Simulation summary

compound	space group	system	theory	remark	result
N dangling bond bonded to two Si and one Ga, close to the interface of Si$_{3}$N$_{4}$ on polar Al$_{0.25}$Ga$_{0.75}$N faces	-	1.4 Å into the amorphous Si3N4 from interface 1, the metal face, (0001), of Al0.25Ga0.75N against Si3N4, total charge 0, reaction: N-H → bare N + H on a nearby anion	HISS	one path at one site in one model; not checked against measurements	reaction energy 1.01 eV
MgO(111) bearing 13.1 bridging OH per nm²	-	band of the Mg-O stretch of OH bonded to three Mg (2 modes per cell) at the reacting site after the step O-H* + MoO2Cl2 → O-MoO2Cl* + HCl, supercell cross-section 0.9 nm²	r2SCAN+rVV10	the product may have lower forms; less sure, as it couples to atoms that were held	share of the assigned vibration in the band 73 %
AlN(10-10) with one NH$_{2}$ on each surface Al atom and one H on each surface N atom	-	C atom (in CH6AlN2; bonded to 3 H and Al) of the adsorbed product of the step N-AlMe2* + N2H4 → N-AlMe(NHNH2)* + CH4 (earlier: AlMe3 monomer binds at N-H and loses Me as CH4), surface concentration Γ = 1.08 nm⁻²	r2SCAN ΔSCF on r2SCAN+rVV10 geometries	its lab check passed, but had no case like this; the product may have lower forms	E$_{B}$(C 1s) (adsorbate-free surface E$_{vac}$ = 0, calibrated to one experimental line) 287.83 eV
platinum dialuminide	Fm-3m	F in an interstitial position (F$_{\mathrm{i}}$), lowest-energy site, F coordinated by 2 Al, host Pt atoms relaxed off their lattice sites	r2SCAN	-	F vibrational energy ħω (lowest of three modes, frozen host lattice) 20 meV; second-lowest of the three local vibrational mode energies of F (host atoms fixed) 37 meV; highest F vibrational frequency ħω in the rigid-lattice approximation 39 meV